YZn₆Ga₂ (No. 123), La_Y center, on 1 of 4 sublattice sites
functional: DFT-LDA
remark: doubtful: it includes the strain energy of another functional's geometry
substitution energy: -0.12 eV

K₂Te₃ (No. 62), Ra_K center, on 1 of 16 sublattice sites
functional: GGA-PBEsol
substitution energy: -1.12 eV

inverse spinel Mg2TiO4 (Imma), N substituting for O (next to 3 Mg and 1 Ti), 1 in 16
functional: GGA-PBEsol
substitution energy: 5.72 eV

fluorite CaF₂, Te_Ca center, on 1 of 8 sublattice sites
functional: HSE
substitution energy: 10.10 eV

B4C (Cm), Ga substituting for C (site 1 of 3), 1 in 12
functional: GAM
remark: doubtful: it includes the strain energy of another functional's geometry
substitution energy: 4.09 eV

Al5As3Sb2 (Cm), Te substituting for As (site 1 of 2), 1 in 15
functional: HSE
remark: doubtful
substitution energy: 1.34 eV

BeZnS₂ (No. 122), Cu_Zn center, on 1 of 8 sublattice sites
functional: MS-B86bl
remark: doubtful: it includes the strain energy of another functional's geometry
substitution energy: 1.87 eV

Mg₃V₂O₈ (No. 166), Sn_V center, on 1 of 4 sublattice sites
functional: GGA-PBEsol
substitution energy: 5.85 eV

InSbSe₃, Pb_In center in a sheet, on 1 of 4 sublattice sites
functional: PET-OMat-S (machine-learned potential)
substitution energy: 0.55 eV

SrWO₄ (No. 15), Ag_W center, on 1 of 4 sublattice sites
functional: GGA-PBEsol
remark: doubtful: two programs disagree under PBEsol
substitution energy: 14.02 eV

4H-ZnS (P63mc), Ge substituting for S (site 1 of 2), 1 in 16
functional: r²SCAN
substitution energy: 4.49 eV

Sn₃Ge₆Si (No. 8), Al_Sn center (site 1 of 3), on 1 of 9 sublattice sites
functional: PET-OMAD-S (machine-learned potential)
substitution energy: 0.04 eV

In3GaSe4 (R3m), Bi substituting for Se (site 3 of 4), 1 in 16
functional: SOGGA11
remark: doubtful: it includes the strain energy of another functional's geometry
substitution energy: 2.16 eV

CaCuO2 (P4/mmm), Ta substituting for Cu, 1 in 8
functional: MACE-MPA-0 (machine-learned potential)
substitution energy: -3.71 eV

Fe₂CoGe (No. 216), Mn_Co center, on 1 of 8 sublattice sites
functional: r²SCAN
substitution energy: 0.18 eV

Rb₄Cl₃Br (No. 139), Ba_Rb center (next to 2 Br and 4 Cl), on 1 of 16 sublattice sites
functional: GGA-PBEsol
substitution energy: 0.56 eV

In₄GaAl₂As₇ (No. 8), Si_As center (site 3 of 7), on 1 of 21 sublattice sites
functional: HSE
remark: doubtful: it includes the strain energy of another functional's geometry
substitution energy: 2.23 eV

chalcopyrite CdGeP₂, Si_P center, on 1 of 16 sublattice sites
functional: GGA-PBEsol
substitution energy: 1.37 eV

Zr₃RuRh₂ (No. 164), Hf_Zr center (next to 5 Rh and 3 Ru), on 1 of 18 sublattice sites
functional: MS-PBEl
remark: doubtful: it includes the strain energy of another functional's geometry
substitution energy: -0.21 eV

monoclinic As2Se3 (P21/c), Bi substituting for Se (site 2 of 3), 1 in 24
functional: DFT-LDA
remark: doubtful: it includes the strain energy of another functional's geometry
substitution energy: 1.16 eV

Sr₃Mg₂Cu₂As₄ (No. 164), Ca_Mg center, on 1 of 8 sublattice sites
functional: r²SCAN
substitution energy: -0.06 eV

Ge₂Si (No. 1), P_Ge center (site 2 of 8), on 1 of 16 sublattice sites
functional: HSE
remark: doubtful
substitution energy: 0.58 eV

CaRuO₃ (No. 182), Na_Ca center, on 1 of 6 sublattice sites
functional: r²SCAN
substitution energy: 3.51 eV

La₃Ru (No. 62), Cu_Ru center, on 1 of 8 sublattice sites
functional: MACE-MPA-0 (machine-learned potential)
substitution energy: 0.58 eV